{"compound": "FMoO₄Sc", "space_group": "C2/m, no. 12", "method": "r²SCAN+D3(BJ)", "remark": "doubtful: it relaxed to a cell whose proportions differ from the given one's by over 8%", "conduction-band effective mass [m_0]": 1.79}
{"compound": "Ag₂I₈KLi₄Na", "space_group": "Cm, no. 8", "method": "HISS", "conduction-band effective mass [m_0]": 0.35}